First-principles data

formula  space group  system  functional  remark  spectral width of the emission at T = 300 K (h⁺ capture, initial q = -1) [eV]
strontium pentafluoroaluminate  P21/c, no. 14  F-site S, reduced coordinates (0.22, 0.61, 0.85), position 4e  r2SCAN with HSE06 band edges  further charges may be stable  0.75